Simulation summary

With HSE06 on r²SCAN+rVV10 geometries, we obtain for wurtzite AlN with Sc on 8.33% of the cation sites ((0001) film at +2% biaxial strain, one quasi-random Al44Sc4N48 cell, uniform polarization reversal through the layered hexagonal structure) a calculated electronic band gap (at the transition state) of 3.9 eV.
With HSE06 on r²SCAN+rVV10 geometries, we obtain for polar orthorhombic (Pca21) ZrO2 with Ce on 6.25% of the cation sites ((001) film at -1% biaxial strain, one quasi-random Zr30Ce2O64 cell, lowest unconstrained path found for polarization reversal in 32 formula units) a calculated electronic band gap (at the transition state) of 4.1 eV.
Calculations on wurtzite-structure GaN with 4.17% of its cation sites occupied by Y (fully relaxed, one Ga46Y2N48 SQS, uniform switching through the layered hexagonal (P6_3/mmc) structure) with HSE06 on r²SCAN+rVV10 geometries yield a calculated electronic band gap (at the transition state) of 2.6 eV.
Calculations on Sc-doped polar orthorhombic Hf0.5Zr0.5O2 (Pca2₁) with Sc on 6.25% of cation sites and charge-compensating vacancies on 1.56% of O sites ((001) thin film, in-plane biaxial strain 0%, one Hf15Zr15Sc2O63 quasirandom supercell, homogeneous ferroelectric switching along the polar/spacer layer-exchange path) with HSE06 on r²SCAN+rVV10 geometries yield a calculated electronic band gap (at the transition state) of 5.4 eV.
Calculations on charge-compensated Ga/Sc co-doped polar orthorhombic Hf0.5Zr0.5O2 (Pca2_1) with Ga on 6.25% and Sc on 6.25% of cation sites and vacancies on 3.12% of O sites (no applied stress, Hf14Zr14Ga2Sc2O62 quasirandom supercell (one configuration), homogeneous reversal via polar-spacer layer interchange) with HSE06 on r²SCAN+rVV10 geometries (remark: a more distorted form of the stress-free polar phase is lower) yield a calculated electronic band gap (at the transition state) of 4.6 eV.
Calculations on silicon-doped wurtzite AlN (6.25% of the cation sites) with 2.08% compensating cation vacancies (fully relaxed, one Al44Si3N48 SQS, uniform switching through the layered hexagonal (P6_3/mmc) structure) with HSE06 on r²SCAN+rVV10 geometries yield a calculated electronic band gap (at the transition state) of 4.4 eV.
Calculations on Ga-doped rutile TiO2 with 2 Ga replacing Ti and 1 O vacancy per 8 formula units (epitaxial (001) film at a biaxial strain of 0%, most stable of the arrangements tested, Cm phase) with LDA (remark: not checked against measurements) yield a calculated electronic band gap of 2.0 eV.
Calculations on monolayer MoSe2 capped with two WSe2 layers in an overall AbA CaC AcA registry (lowest layer first) (registry given bottom first, anions in caps, strained to a shared lattice constant a) with HSE06 on r²SCAN+rVV10 geometries (remark: not checked against measurements) yield a calculated electronic band gap of 1.6 eV.
Calculations on wurtzite-structure Al0.75Sc0.25N with 8.33% of its cation sites occupied by La ((0001) film, equibiaxial strain +2%, one SQS realization, cell contents Al32Sc12La4N48) with HSE06 on r²SCAN+rVV10 geometries (remark: this method missed its lab check) yield a calculated electronic band gap (counting any defect levels) of 3.6 eV.
With HSE06 on r²SCAN+rVV10 geometries, we obtain for polar orthorhombic (Pca21) Hf0.5Zr0.5O2 with Ga on 18.8% of the cation sites and compensating vacancies on 4.69% of the O sites (stress-free, one quasi-random Hf13Zr13Ga6O61 cell) (remark: not checked against measurements) a calculated electronic band gap (counting any defect levels) of 5.3 eV.
With HSE06 on r²SCAN+rVV10 geometries, we obtain for ZrO2 (Pca2₁) doped with Ge at 6.25% of the cation sublattice ((001) thin film, in-plane biaxial strain +2%, one Zr30Ge2O64 quasirandom supercell, homogeneous ferroelectric switching along the polar/spacer layer-exchange path) a calculated electronic band gap (at the transition state) of 5.5 eV.
Calculations on La-doped polar orthorhombic Hf0.5Zr0.5O2 (Pca2₁) with La on 6.25% of cation sites and charge-compensating vacancies on 1.56% of O sites ((001) film with εxx = εyy = -2% in the film plane, one Hf15Zr15La2O63 SQS supercell, homogeneous reversal via space group Pbcm, O atoms traversing the cation planes) with HSE06 on r²SCAN+rVV10 geometries yield a calculated electronic band gap (at the transition state) of 5.0 eV.
Calculations on Er-doped monoclinic Hf0.5Zr0.5O2 (P21/c) with Er on 6.25% of cation sites and charge-compensating vacancies on 1.56% of O sites (εxx = εyy = +2% referred to the polar phase's (111) plane, this phase's own lowest-energy orientation, one SQS realization, Hf15Zr15Er2O63) with HSE06 on r²SCAN+rVV10 geometries (remark: not checked against measurements; 4f levels left out) yield a calculated electronic band gap (counting any defect levels) of 5.2 eV.
Calculations on wurtzite ZnO with Mg on 50% of the cation sites ((0001) film at +3% biaxial strain, one quasi-random Zn24Mg24O48 cell) with HSE06 on r²SCAN+rVV10 geometries (remark: this method missed its lab check) yield a calculated electronic band gap (counting any defect levels) of 3.6 eV.
Calculations on the 180° domain wall on (31-40) in wurtzite AlP (an IDB* with a kink every 3½ cells, whose step moves those kinks, at -3% biaxial strain across the polar axis) with HSE06 on r²SCAN+rVV10 geometries (remark: not checked against measurements; small changes of the gap are unreliable) yield a calculated electronic band gap (of a single domain, on the supercell's k-mesh) of 2.5 eV, a calculated electronic band gap (with the walls, on the supercell's k-mesh) of 2.6 eV, a valence band maximum relative to that of a single domain of -0.03 eV and a conduction-band edge shift relative to a single domain of 0.02 eV.
With HSE06 on r²SCAN+rVV10 geometries, we obtain for wurtzite-structure GaN with 33.3% of its cation sites occupied by In (0% biaxially strained (0001) film, disorder represented by a single Ga32In16N48 SQS, concerted polarization flip through the flat-layered hexagonal structure) a calculated electronic band gap (at the transition state) of 2.4 eV.